DFT results

rutile GeO2 (P42/mnm), Si on Ge's site next to a vacancy of Ge, charge -2, spin 1, about C1 symmetry, nucleus: Ge with 6 O at 1.85 to 1.91 Å, 1.91 Å from the atom with the most spin by HSE (remark: the isotropic part lacks core polarization) → ⁷³Ge principal hyperfine coupling constant of smallest magnitude 5.57 MHz, principal HFCC A(⁷³Ge), intermediate in magnitude 5.82 MHz, largest-magnitude principal value of the ⁷³Ge hyperfine tensor 6.03 MHz
zinc-blende Si0.5Ge0.5, Tc_{Si}, an ordered alloy, charge 0, spin 1/2, about D2d symmetry, nucleus: Ge with 3 Si at 2.40 to 2.41 Å and 1 Tc at 2.42 Å, 2.42 Å from the atom with the most spin, mean of 4 alike by HSE (remark: the isotropic part lacks core polarization) → ⁷³Ge principal hyperfine coupling constant of smallest magnitude 17.1 MHz, principal HFCC A(⁷³Ge), intermediate in magnitude 17.8 MHz, largest-magnitude principal value of the ⁷³Ge hyperfine tensor 22.3 MHz